r2SCAN+U shifted to the HSE06 gap predicts that triclinic V₄O₇F₅ (space group P1) has a refractive index for 589 nm light polarised at an angle of 35° to the a-axis of 1.95, a n (λ = 589 nm, E at 21° to b) of 2.22 and an index of refraction at 589 nm for light polarized 14° from the c-axis of 2.45.

r²SCAN predicts that Rh3Zn7 (space group C2/m) has a spectral reflectance R(λ) at 450 nm of 41 %, a spectral reflectance R(λ) at 550 nm of 48 %, a spectral reflectance R(λ) at 633 nm of 54 % and a spectral reflectance R(λ) at 650 nm of 55 %.

r2SCAN+rVV10 gives orthorhombic CdLuRbTe₃ (space group Cmcm) a volume of 34.3 Å³ per atom.

r²SCAN gives rhombohedral InPd₄Mg₂Sb (space group R3̄m) a Pd 4d partial density of states at the Fermi level per eV per Pd atom of 0.21, an In 5s partial density of states at the Fermi level per eV per In atom of 0.087, an In 5p partial density of states at the Fermi level per eV per In atom of 0.61, a Sb 5s partial density of states at the Fermi level per eV per Sb atom of 0.11 and a Sb 5p partial density of states at the Fermi level per eV per Sb atom of 0.40.

r²SCAN gives tetragonal Fe₂YGeSi (space group I4mm) an E_form of -0.53 eV/atom.

r²SCAN predicts that Sr2Ag5Zn4 (space group Fmmm) has a CIELAB lightness L* of 90, a CIELAB a* (+ red, − green) of -2, a colour coordinate b* of 9 and a C*_ab of 9.

r2SCAN shifted to the HSE06 gap gives monoclinic Pd₂SrS₄ (space group P2₁/m) a long-wavelength refractive index of 2.95, an electronic part of the relative permittivity (ε_el) of 8.69, a real part of the complex refractive index at 589 nm of 3.73, a double refraction at long wavelengths of 0.100, a Δn(589 nm) of 0.269 and a direct absorption onset at α = 1 μm⁻¹ of 2.06 eV.

r²SCAN gives hexagonal La₅Ge₃ (space group P6₃/mcm) a number of interstitial electrons per formula unit of 0.21.

r²SCAN predicts that tetragonal Ni₉ScGe₂ (space group P4/mmm) has a Sc 3d partial density of states at the Fermi level per eV per Sc atom of 0.13, a Ni 3d partial density of states at the Fermi level per eV per Ni atom of 0.69, a Ge 4s partial density of states at the Fermi level per eV per Ge atom of 0.029 and a Ge 4p partial density of states at the Fermi level per eV per Ge atom of 0.18.

r²SCAN gives monoclinic In₄Ag₂Ba₃ (space group C2/m) a plasma frequency of 2.38 eV, a square root of the mean-square Fermi velocity of 3.19 ×10⁵ m/s, a resistivity–mean free path product (ρλ) of 32.7 ×10⁻¹⁶ Ω m², a lowest plasma frequency ω_p of 1.88 eV, a highest plasma frequency ω_p in any direction of 2.81 eV and a ρλ product along the best axis of 24.9 ×10⁻¹⁶ Ω m².

r²SCAN gives tetragonal RhRu₃Sc₄ (space group I4/mmm) a Sc 3d partial density of states at the Fermi level per eV per Sc atom of 0.41, a Ru 4d partial density of states at the Fermi level per eV per Ru atom of 0.44 and a Rh 4d partial density of states at the Fermi level per eV per Rh atom of 0.20.

r²SCAN gives cubic SnUK₂O₆ (space group Fm3̄m) a d_NN(Sn–O) of 2.07 Å, a d_NN(U–O) of 2.08 Å and a d_NN(K–O) of 2.93 Å.

r²SCAN predicts that tetragonal SnCs₃F₇ (space group P4/mbm) has an ab-plane hole mass of 2.5 m₀.

r²SCAN gives orthorhombic WNb₆Ta₅ (space group Immm) a plasma frequency of 7.21 eV, a square root of the mean-square Fermi velocity of 5.47 ×10⁵ m/s, a resistivity–mean free path product (ρλ) of 5.51 ×10⁻¹⁶ Ω m², a lowest plasma frequency ω_p of 6.52 eV, a highest plasma frequency ω_p in any direction of 7.98 eV and a ρλ product along the best axis of 4.50 ×10⁻¹⁶ Ω m².

r²SCAN gives NdSeF (space group P4/nmm) an ab-plane hole mass of 0.37 m₀ and a m_h* (∥ c) of 7.2 m₀.

r2SCAN+rVV10 predicts that orthorhombic BiY₃Sb₂ (space group Immm) has a calculated E_g (with SOC) of 0.00 eV.